Simulation summary

compound  symmetry  system  method  remark  result
gallium aluminum phosphide (GaAl3P4)  P-43m, No. 215  Ag_Al, an ordered alloy  DFT (r2SCAN)  -  Q_Bader(Ag), q = +1 0.21 e; Q_Bader(Ag), q = -2 0.11 e
wurtzite BeO  P6_3mc, No. 186  Ag_i  DFT (r2SCAN)  may be far off, from a poor partition  Q_Bader(Ag), q = +3 1.15 e; Q_Bader(Ag), q = +2 0.90 e; Q_Bader(Ag), q = +1 0.52 e
ferroelectric LiNbO3  R3c  interstitial Ag  DFT (r2SCAN)  the guest may have taken a host atom's site  Q_Bader(Ag), q = +5 1.58 e; Q_Bader(Ag), q = +4 1.41 e; Q_Bader(Ag), q = +2 1.03 e; Q_Bader(Ag), q = +1 0.69 e
magnesium cadmium telluride (Mg3CdTe4)  P-43m, No. 215  Ag_i, an ordered alloy  r2SCAN+rVV10  the guest may have taken a host atom's site  Q_Bader(Ag), q = -1 0.11 e
rhombohedral YOF  -  Ag_i  DFT (r2SCAN)  this charge state isn't settled  Q_Bader(Ag), q = +4 0.94 e; Q_Bader(Ag), q = +3 0.94 e
Al7BN8  Cm, No. 8  Ag_Al, an ordered alloy, on the 4b site with 4 N neighbours at a mean 1.90 Å  DFT (r2SCAN)  -  Q_Bader(Ag), q = +3 0.69 e; Q_Bader(Ag), q = +2 0.53 e; Q_Bader(Ag), q = -2 0.28 e
c-BAs  -  Ag_B  DFT (r2SCAN)  -  Q_Bader(Ag), q = 0 -0.10 e; Q_Bader(Ag), q = -1 -0.14 e; Q_Bader(Ag), q = -2 -0.19 e